trigonal HfZrNbN3 (P3m1, trigonal)
functional: PET-OMat-S (machine-learned potential)
enthalpy of formation: -1.54 eV atom⁻¹